Calculated properties

Compound, System, Functional, Remark, Molecular adsorption energy (negative if bound) [eV]
a-Si3N4 with 4.3 NH2/nm² and 4.3 NH/nm², "tetrakis(dimethylamido)hafnium adsorbed on a full inhibitor layer of trichloro(propyl)silane (bound by Si(nPr)Cl3 + H* → SiC3H7Cl2* + HCl; 2.6 per nm²), less one molecule per cell,, lateral cell area: 1.16 nm²", HSE06-D3(BJ)//r2SCAN+rVV10, not checked against measurements; a better pose may have been missed; one patch of a glass that a learned potential made; the slab has a lower form, -0.69
bare Ru(0001) surface, "(cyclopentadienyl)tris(dimethylamido)hafnium adsorbed on a full inhibitor layer of ethanethiol (bound by EtSH → C2H5S* + ½ H2; 6.3 per nm²), lateral cell area: 1.57 nm²", optB88-vdW//r2SCAN+rVV10, not checked against measurements, -0.80
methylated amorphous SiO2 with 2.8 Si-CH3/nm² and 1.4 OH/nm² (model of SiOCH), "bis(ethylcyclopentadienyl)ruthenium adsorbed on a full inhibitor layer of butyltrihydroxysilane (bound by Si(nBu)(OH)3 → SiC4H11O3* + H*; 2.8 per nm²), less one molecule per cell,, lateral cell area: 1.45 nm²", r2SCAN+rVV10, not checked against measurements; one patch of a glass that a learned potential made; the slab may have a lower form, -0.90
bare W(110) surface, "pentakis(dimethylamido)tantalum adsorbed on a full inhibitor layer of acetylacetone (enol) (bound by Hacac → C5H7O2* + ½ H2; 2.7 per nm²), lateral cell area: 1.48 nm²", optB88-vdW//r2SCAN+rVV10, not checked against measurements, -0.99
a-Ta2O5 (4.7 OH/nm²), "HfCl4 adsorbed on a full inhibitor layer of trimethoxy(propyl)silane (bound by Si(nPr)(OMe)3 + H* → SiC5H13O2* + CH4O; 1.6 per nm²), lateral cell area: 1.27 nm²", ωB97M-V//r2SCAN+rVV10, not checked against measurements; one patch of a glass that a learned potential made; the slab has a lower form, -1.49
a-Al2O3 (7.2 OH/nm²), "1,3-dimethylimidazol-2-ylidene adsorbed, lateral cell area: 1.11 nm²", optB88-vdW//r2SCAN+rVV10, not checked against measurements; one patch of a glass that a learned potential made; the slab has a lower form, -1.99
bare Cu(111) surface, "tricarbonyl(trimethylenemethane)ruthenium adsorbed on a full inhibitor layer of 2,2,6,6-tetramethyl-3,5-heptanedione (enol) (bound by Hthd → C11H19O2* + ½ H2; 1.3 per nm²), lateral cell area: 1.48 nm²", r2SCAN+rVV10, "not checked against measurements; the inhibitors move aside, over an unknown barrier", -0.69
TiN(100) (clean surface), "MoO2Cl2 adsorbed on a full inhibitor layer of butanal (bound by butanal → C4H7O* + ½ H2; 5.6 per nm²), less one molecule per cell,, lateral cell area: 1.78 nm²", rev-vdW-DF2//r2SCAN+rVV10, not checked against measurements, -1.49
a-HfO2 (6.7 OH/nm²), "tetrakis(ethylmethylamido)hafnium adsorbed, lateral cell area: 1.19 nm²", r2SCAN+rVV10, "not checked against measurements; a lower, reacted state exists; crowded by its periodic images; includes a rearrangement of the surface; one patch of a glass that a learned potential made", -2.19
amorphous WO3 with 4.1 OH per nm² (a model of tungsten's native oxide), "bis(ethylcyclopentadienyl)ruthenium adsorbed on a full inhibitor layer of trimethoxy(propyl)silane (bound by Si(nPr)(OMe)3 + H* → SiC5H13O2* + CH4O; 2.0 per nm²), less one molecule per cell,, 1.46 nm² cell", r2SCAN+rVV10, not checked against measurements; one patch of a glass that a learned potential made, -1.04
"OH-covered Cu2O(100) (5.6 bridging OH per nm²), a model for native Cu oxide", "MoCl5 adsorbed on a full inhibitor layer of butanethiol (bound by BuSH + OH* → C4H9S* + H2O; 5.6 per nm²), less one molecule per cell,, lateral cell area: 1.43 nm²", rev-vdW-DF2//r2SCAN+rVV10, not checked against measurements, -0.93
amorphous TiO2 with 4.1 OH per nm², "tetrakis(dimethylamido)titanium adsorbed on a full inhibitor layer of butanethiol (bound by BuSH + OH* → C4H9S* + H2O; 2.7 per nm²), less one molecule per cell,, 1.46 nm² cell", HSE06-D3(BJ)//r2SCAN+rVV10, not checked against measurements; one patch of a glass that a learned potential made, -1.60
amorphous InGaZnO4 with 6.9 OH per nm², "HfCl4 adsorbed, 1.16 nm² cell", r2SCAN+rVV10, not checked against measurements; includes a rearrangement of the surface; one patch of a glass that a learned potential made; the adsorbed molecule has a nearly broken bond; the slab has a lower form, -3.34
bare Mo(110), "tetrakis(dimethylamido)hafnium adsorbed on a full inhibitor layer of pyridine (bound by pyridine → C5H4N* + ½ H2; 4.6 per nm²), 1.54 nm² cell", optB88-vdW//r2SCAN+rVV10, not checked against measurements, -0.88